| Compound | System | Method | Remark | (+1/-1) charge transition level above the a-HfO$_{2}$ VBM [eV] |
|---|---|---|---|---|
| oxygen vacancy with incorporated chlorine near the interface between amorphous HfO$_{2}$ and the amorphous SiO$_{2}$ beneath it | 0.3 Å into the a-HfO$_{2}$ from interface 1 | r2SCAN | one site in one model; the same calculation in HSE06 missed its lab check | 3.07 |